DFT results

Within PET-OMat-S (machine-learned potential), ordered Si0.5Ge2.5P4 in Pm, No. 6 is found to have a formation energy of 0.19 eV/atom.
ordered Cd1.5Zn1.5Ga in Amm2, No. 38 was studied in GGA-PBE (remark: doubtful: it includes the strain energy of another functional's geometry), where its formation energy equals 0.11 eV/atom.
KLaSn2O6 in P4/mmm, No. 123 was studied in LDA (remark: doubtful: it includes the strain energy of another functional's geometry), where its formation energy equals -2.49 eV/atom.
ScInO3 in R32 was studied in r²SCAN, where its formation energy equals -2.84 eV/atom.
ordered Hg0.25Zn0.75S in P3m1, No. 156 was studied in GGA-PBE, where its formation energy equals -0.77 eV/atom.
ordered AlSe0.5S0.5 in P-6m2, No. 187 was studied in r²SCAN (remark: doubtful: it includes the strain energy of another functional's geometry), where its formation energy equals -0.92 eV/atom.
V3ReS6Se2 in P3m1, No. 156 was studied in PET-OMat-S (machine-learned potential) (remark: doubtful: it includes the strain energy of another functional's geometry), where its formation energy equals -0.67 eV/atom.
Within PBE+U, HoCrTeO6 in P-31c, No. 163 is found to have a formation energy of -2.55 eV/atom.
Within SevenNet-0 (machine-learned potential), Na2ZnGe in Cmcm, No. 63 is found to have a formation energy of -0.17 eV/atom.
HfMo2N3 in P-6m2, No. 187 was studied in GGA-PBE, where its formation energy equals -0.65 eV/atom.
In5Ga2P4As3 in R3m, No. 160 was studied in AM05 (remark: doubtful: it includes the strain energy of another functional's geometry), where its formation energy equals -0.21 eV/atom.
Within GGA-PBE, ordered GeS1.25Se0.75 in Pm, No. 6 (remark: doubtful: it includes the strain energy of another functional's geometry) is found to have a formation energy of -0.15 eV/atom.
Within PET-OMAD-S (machine-learned potential), ordered In0.375Ga0.625Sb in Pm, No. 6 is found to have a formation energy of -0.09 eV/atom.
1T-SnSSe was studied in rev-vdW-DF2, where its formation energy equals -0.35 eV/atom.
Within GGA-PBEsol, CuInCl4 in R-3m, No. 166 is found to have a formation energy of -0.69 eV/atom.
ScAl2N3 in P3m1 was studied in r²SCAN (remark: doubtful: it includes the strain energy of another functional's geometry), where its formation energy equals -1.58 eV/atom.